Calculated properties

In₂GaAs₂Sb [P3̄m1], silicon incorporated on the gallium sublattice, 1 in 4; MS-B86bl (remark: doubtful: it includes the strain energy of another functional's geometry); substitution energy 0.52 eV
α-NiMoO₄, niobium incorporated on the molybdenum sublattice (site 1 of 2), 1 in 4; HSE06 hybrid DFT (remark: doubtful: it includes the strain energy of another functional's geometry); substitution energy -0.21 eV
Ta₄InC₂P [P6̄m2], hafnium incorporated on the tantalum sublattice (site 1 of 2), 1 in 16; r2SCAN meta-GGA; substitution energy -0.93 eV
HfZrTiN₃ [P6̄m2], oxygen incorporated on the nitrogen sublattice (next to 3 Hf, 2 N and 3 Ti), 1 in 24; HSE06 hybrid DFT (remark: doubtful: it includes the strain energy of another functional's geometry); substitution energy -1.69 eV